Calculated properties

compound & system & method & remark & infrared intensity I⊥ (per cell, field perpendicular to the surface plane) [km/mol] \\
\hline
α-cristobalite SiO2(101) with 4.9 single silanols per nm² & band of the bend of CH bonded to two C and Hf (the 7th highest in wavenumber of 7 such; 2 modes per cell) at the reacting site after the step O-H* + Hf(MeCp)2Me(OMe) → O-Hf(MeCp)Me(OMe)* + MeCpH, 1.6 nm² cell & GGA-PBEsol & not checked against measurements; the product may have lower forms & 31 \\